{"formula": "InScK2O4", "sg": "P2/m", "case": "sulfur dopant on an oxygen site (S_O) (next to 2 In and 1 Sc), 1 out of 16", "xc": "r²SCAN0", "computed largest Eg near the Fermi energy [eV]": 5.272, "computed gap between the highest occupied and lowest unoccupied levels [eV]": 5.272}
{"formula": "ScPd4Au3", "sg": "I4/mmm", "case": "(100) surface, 4.1 Å film", "xc": "HISS", "remark": "doubtful", "near-Fermi-level density of states (DOS, window half-width ≈ 0.2 eV) [states/eV per atom]": 0.201}
{"formula": "Cu2HgSnTe4", "sg": "I-42m", "case": "P substituting for Te, 1 in 16", "xc": "r2SCAN", "substitution energy [eV]": 0.52}
{"formula": "(100) BiPd4Pt4 surface", "sg": "I4/mmm", "case": "t_film = 12.7 Å", "xc": "r2SCAN", "mean nearest-neighbour distance [angstrom]": 2.739, "film thickness measured between the outermost atomic centers [angstrom]": 11.16, "minimum interatomic distance [angstrom]": 2.664}
{"formula": "Cu2AgSrSb2", "sg": "P-3m1", "case": "potassium dopant on a strontium site (K_Sr), 1 out of 4", "xc": "HSEsol", "near-Fermi-level density of states (DOS, window half-width ≈ 0.4 eV) [states/eV per atom]": 0.304}
{"formula": "ordered Cu2ZrTe2.5S0.5", "sg": "Cm", "xc": "PET-OMAD-S (machine-learned potential)", "atomic volume [Å^3/atom]": 23.4}
{"formula": "Cu2BeSiSe4", "sg": "I-42m", "case": "arsenic dopant on a selenium site (As_Se), doped with 5% arsenic", "xc": "HISS", "computed largest Eg near the Fermi energy [eV]": 1.038, "computed gap between the highest occupied and lowest unoccupied levels [eV]": 0.957, "total spin magnetic moment of the cell [μ_B]": 1, "largest on-site spin moment [μ_B]": 0.250}
{"formula": "AgBiF4", "sg": "I41md", "case": "(110) surface, 10.8 Å film", "xc": "PBEsol", "VBM depth below vacuum [eV]": 6.65}
{"formula": "famatinite (Cu3SbS4)", "case": "sodium dopant on a copper site (Na_Cu) (site 1 of 2), 1 out of 12", "xc": "r2SCAN", "near-Fermi-level density of states (DOS, window half-width ≈ 0.4 eV) [states/eV per atom]": 0.221}
{"formula": "WSi4C5", "sg": "R3m", "case": "vanadium dopant on a tungsten site, 1 out of 4", "xc": "r²SCAN+SOC", "substitution energy [eV]": -1.22}
{"formula": "In2AlB3P3Sb3", "sg": "P31m", "xc": "HSE06", "computed bandgap [eV]": 1.08}
{"formula": "ordered Cd0.6Mg0.4S0.8Se0.2", "sg": "Imm2", "xc": "r2SCAN", "atomic volume [Å^3/atom]": 19.9}